Relaxed structures from a DFT study of RuF5 adsorbed on Ru/Si-terminated CsCl-type RuSi(110) precovered with 10.3 H per nm²

They can include metastable forms and reference structures, such as a clean host or a free molecule. Learned potentials proposed many of the starting structures, and made any amorphous part.

A slab (F5H10Ru33Si32), relaxed in rev-vdW-DF2 with the first 32 atoms held:
80
Lattice="10.1525 0 0 -3.3842 9.5719 0 0 0 25" pbc="T T F"
Ru 0.846 1.196 6
Si 3.384 1.196 6
Ru 5.922 1.196 6
Si 8.46 1.196 6
Si 0 3.59 6
Ru 2.538 3.59 6
Si 5.076 3.59 6
Ru 7.614 3.59 6
Ru -0.846 5.982 6
Si 1.692 5.982 6
Ru 4.23 5.982 6
Si 6.768 5.982 6
Si -1.692 8.375 6
Ru 0.846 8.375 6
Si 3.384 8.375 6
Ru 5.922 8.375 6
Si 0 0 8.072
Ru 2.538 0 8.072
Si 5.076 0 8.072
Ru 7.614 0 8.072
Ru -0.846 2.393 8.072
Si 1.692 2.393 8.072
Ru 4.23 2.393 8.072
Si 6.768 2.393 8.072
Si -1.692 4.786 8.072
Ru 0.846 4.786 8.072
Si 3.384 4.786 8.072
Ru 5.922 4.786 8.072
Ru -2.538 7.179 8.072
Si 0 7.179 8.072
Ru 2.538 7.179 8.072
Si 5.076 7.179 8.072
Ru 0.817 1.215 10.116
Ru 5.927 1.213 10.072
Ru 2.525 3.598 10.134
Ru 7.63 3.615 10.103
Ru 4.234 5.96 10.136
Si -1.709 8.34 10.148
Ru 0.841 8.35 10.089
Ru 5.931 8.352 10.103
Si 3.434 1.163 10.187
Si 8.406 1.209 10.194
Si -0.003 3.595 10.188
Si 5.114 3.56 10.207
Ru -0.834 5.989 10.155
Si 1.717 6.015 10.221
Si 6.767 5.96 10.189
Si 3.341 8.434 10.272
Si 0.014 0.028 12.146
Ru 2.449 0.001 12.144
Si 8.434 4.761 12.145
Si 5.134 7.076 12.137
Si 1.648 2.42 12.172
Ru 4.161 2.4 12.204
Si 3.365 4.769 12.214
Ru 7.593 7.154 12.242
Si 0.036 7.262 12.174
Ru 4.332 9.527 12.191
Ru 9.263 2.396 12.251
Ru 5.916 4.725 12.273
Ru 0.844 4.831 12.269
Ru 2.625 7.173 12.264
Si 6.61 2.153 12.777
Si 4.452 0.277 13.296
H -0.223 1.644 13.558
H 6.65 4.206 13.637
H 1.628 4.363 13.63
H 5.153 5.245 13.631
H 0.138 5.408 13.62
H -1.805 6.686 13.612
H 6.827 7.66 13.598
H 2.04 0.194 13.713
H 8.662 2.95 13.654
H 3.968 2.536 13.825
F 4.902 8.976 14.257
F 2.776 7.264 14.436
F 6.647 1.851 14.492
Ru 2.974 9.234 14.501
F 4.304 0.038 14.986
F 3.211 9.424 16.369

A slab (F5H10Ru33Si32, net moment 2.8 μB), relaxed in rev-vdW-DF2 with the first 32 atoms held:
80
Lattice="10.1525 0 0 -3.3842 9.5719 0 0 0 25" pbc="T T F"
Ru 0.846 1.196 6
Si 3.384 1.196 6
Ru 5.922 1.196 6
Si 8.46 1.196 6
Si 0 3.59 6
Ru 2.538 3.59 6
Si 5.076 3.59 6
Ru 7.614 3.59 6
Ru -0.846 5.982 6
Si 1.692 5.982 6
Ru 4.23 5.982 6
Si 6.768 5.982 6
Si -1.692 8.375 6
Ru 0.846 8.375 6
Si 3.384 8.375 6
Ru 5.922 8.375 6
Si 0 0 8.072
Ru 2.538 0 8.072
Si 5.076 0 8.072
Ru 7.614 0 8.072
Ru -0.846 2.393 8.072
Si 1.692 2.393 8.072
Ru 4.23 2.393 8.072
Si 6.768 2.393 8.072
Si -1.692 4.786 8.072
Ru 0.846 4.786 8.072
Si 3.384 4.786 8.072
Ru 5.922 4.786 8.072
Ru -2.538 7.179 8.072
Si 0 7.179 8.072
Ru 2.538 7.179 8.072
Si 5.076 7.179 8.072
Ru 5.91 1.205 10.026
Ru 2.551 3.58 10.026
Ru 0.801 1.177 10.089
Ru 7.659 3.609 10.089
Ru 4.233 6.031 10.089
Ru 0.842 8.327 10.089
Si 3.393 1.21 10.177
Si 8.419 1.243 10.205
Si 0.041 3.542 10.205
Si 5.066 3.576 10.177
Ru -0.855 5.989 10.152
Si 1.75 5.959 10.205
Si 6.775 5.992 10.209
Si -1.698 8.366 10.209
Si 3.326 8.399 10.205
Ru 5.932 8.368 10.152
Si 0.016 0.02 12.183
Ru 2.561 0.033 12.164
Ru 7.549 0.046 12.172
Ru 4.231 2.392 12.173
Ru 0.914 4.738 12.172
Ru 5.898 4.754 12.164
Si 8.443 4.766 12.182
Si 0.013 7.202 12.183
Si 5.063 7.156 12.183
Ru 9.305 2.393 12.312
Ru -2.537 7.178 12.289
Ru 2.536 7.18 12.314
Si 5.072 0.02 12.869
Si 1.712 2.396 12.869
Si 6.748 2.39 12.867
Si 3.388 4.766 12.868
H -0.379 1.727 13.719
H 8.836 3.06 13.719
H -1.801 6.651 13.651
H 3.326 6.975 13.72
H 1.75 7.383 13.722
H 6.878 7.704 13.651
H 0.767 4.839 13.789
H 5.947 4.82 13.787
H -0.869 9.537 13.788
H 4.311 9.516 13.789
F 4.996 0.165 14.553
F 1.876 2.373 14.553
F 6.585 2.413 14.551
F 3.465 4.62 14.552
Ru 4.23 2.392 14.678
F 4.233 2.394 16.579

A slab (F5H10Ru33Si32), relaxed in rev-vdW-DF2 with the first 32 atoms held:
80
Lattice="10.1525 0 0 -3.3842 9.5719 0 0 0 25" pbc="T T F"
Ru 0.846 1.196 6
Si 3.384 1.196 6
Ru 5.922 1.196 6
Si 8.46 1.196 6
Si 0 3.59 6
Ru 2.538 3.59 6
Si 5.076 3.59 6
Ru 7.614 3.59 6
Ru -0.846 5.982 6
Si 1.692 5.982 6
Ru 4.23 5.982 6
Si 6.768 5.982 6
Si -1.692 8.375 6
Ru 0.846 8.375 6
Si 3.384 8.375 6
Ru 5.922 8.375 6
Si 0 0 8.072
Ru 2.538 0 8.072
Si 5.076 0 8.072
Ru 7.614 0 8.072
Ru -0.846 2.393 8.072
Si 1.692 2.393 8.072
Ru 4.23 2.393 8.072
Si 6.768 2.393 8.072
Si -1.692 4.786 8.072
Ru 0.846 4.786 8.072
Si 3.384 4.786 8.072
Ru 5.922 4.786 8.072
Ru -2.538 7.179 8.072
Si 0 7.179 8.072
Ru 2.538 7.179 8.072
Si 5.076 7.179 8.072
Ru 0.817 1.216 10.116
Ru 5.928 1.213 10.073
Ru 2.527 3.597 10.135
Ru 7.63 3.615 10.103
Ru 4.234 5.96 10.136
Si -1.709 8.341 10.149
Ru 0.841 8.35 10.088
Ru 5.931 8.353 10.103
Si 3.435 1.163 10.187
Si 8.408 1.208 10.193
Si -0.003 3.594 10.188
Si 5.114 3.562 10.207
Ru -0.834 5.989 10.155
Si 1.717 6.014 10.221
Si 6.768 5.96 10.189
Si 3.34 8.434 10.272
Si 0.014 0.028 12.146
Ru 2.45 0.002 12.144
Si 8.434 4.761 12.145
Si 5.134 7.077 12.137
Si 1.649 2.42 12.173
Ru 4.162 2.401 12.206
Si 3.365 4.77 12.214
Ru 7.594 7.156 12.242
Si 0.035 7.262 12.172
Ru 4.33 9.527 12.19
Ru 9.263 2.396 12.251
Ru 5.917 4.726 12.273
Ru 0.844 4.831 12.268
Ru 2.624 7.173 12.263
Si 6.614 2.155 12.776
Si 4.453 0.278 13.297
H -0.219 1.641 13.555
H 6.651 4.206 13.637
H 1.625 4.366 13.632
H 5.153 5.25 13.63
H 0.138 5.405 13.621
H -1.803 6.687 13.611
H 6.831 7.663 13.599
H 2.042 0.197 13.713
H 8.666 2.954 13.654
H 3.973 2.532 13.828
F 4.902 8.98 14.257
F 2.777 7.267 14.437
F 6.646 1.852 14.491
Ru 2.975 9.236 14.502
F 4.303 0.041 14.988
F 3.211 9.422 16.371

A slab (H10Ru32Si32), relaxed in rev-vdW-DF2 with the first 32 atoms held:
74
Lattice="10.1525 0 0 -3.3842 9.5719 0 0 0 25" pbc="T T F"
Ru 0.846 1.196 6
Si 3.384 1.196 6
Ru 5.922 1.196 6
Si 8.46 1.196 6
Si 0 3.59 6
Ru 2.538 3.59 6
Si 5.076 3.59 6
Ru 7.614 3.59 6
Ru -0.846 5.982 6
Si 1.692 5.982 6
Ru 4.23 5.982 6
Si 6.768 5.982 6
Si -1.692 8.375 6
Ru 0.846 8.375 6
Si 3.384 8.375 6
Ru 5.922 8.375 6
Si 0 0 8.072
Ru 2.538 0 8.072
Si 5.076 0 8.072
Ru 7.614 0 8.072
Ru -0.846 2.393 8.072
Si 1.692 2.393 8.072
Ru 4.23 2.393 8.072
Si 6.768 2.393 8.072
Si -1.692 4.786 8.072
Ru 0.846 4.786 8.072
Si 3.384 4.786 8.072
Ru 5.922 4.786 8.072
Ru -2.538 7.179 8.072
Si 0 7.179 8.072
Ru 2.538 7.179 8.072
Si 5.076 7.179 8.072
Ru 0.832 1.205 10.133
Ru 5.946 1.18 10.093
Ru 2.515 3.605 10.093
Ru 7.628 3.581 10.133
Ru -0.866 5.996 10.146
Ru 4.217 5.992 10.132
Ru 0.858 8.366 10.132
Ru 5.943 8.36 10.146
Si 3.407 1.229 10.162
Si 8.46 1.208 10.199
Si 0.001 3.578 10.199
Si 5.053 3.557 10.162
Si 1.702 5.985 10.199
Si 6.775 5.992 10.209
Si -1.699 8.366 10.209
Si 3.373 8.372 10.199
Ru 4.231 2.392 12.109
Si 0.008 0.002 12.216
Ru 2.562 0.035 12.172
Ru 7.611 0.001 12.188
Ru 0.851 4.782 12.188
Ru 5.897 4.752 12.172
Si 8.451 4.784 12.215
Si -0.002 7.187 12.215
Si 5.078 7.17 12.215
Si 1.694 2.385 12.256
Si 6.766 2.401 12.255
Ru 9.305 2.393 12.273
Si 3.393 4.787 12.256
Ru -2.537 7.178 12.295
Ru 2.536 7.18 12.271
Si 1.683 9.571 12.257
H -0.099 1.878 13.632
H 8.557 2.909 13.632
H -1.785 6.644 13.646
H 3.273 6.64 13.628
H 1.803 7.718 13.63
H 6.862 7.711 13.645
H 2.607 0.089 13.808
H 5.855 4.696 13.808
H 0.563 4.985 13.792
H 4.515 9.37 13.792
